First-principles data

Task: estimate the PET-OMat-S (machine-learned potential) result for YbMg2Sb2 [P-3m1] (remark: doubtful: it relaxed to a cell whose proportions differ from the given one's by over 8%).
Answer: bulk modulus B0 51 GPa